Simulation summary

Task: estimate the HSE06+D3 result for CsAs4O6F (space group C2, monoclinic).
Answer: net magnetic moment 0.00 μB/atom